First-principles data

We ran r²SCAN+U+rVV10 on Tl2Ti5O11 in P21/m and found that its formation energy per atom is -2.8 eV per atom.